## K16Si7CSe8S16 [Cm]
r²SCAN+rVV10 results
atomic volume: 27.6 Å³ per atom

## Ca2ThHf6O16 [#148]
DFT (r2SCAN) results
atomic volume: 12.7 Å³ per atom

## ZrNi5Zn7 [Imm2]
DFT (r2SCAN) results
atomic volume: 13.1 Å³ per atom

## Pb6GeO8 [F-43m]
DFT (r2SCAN) results
atomic volume: 21.1 Å³ per atom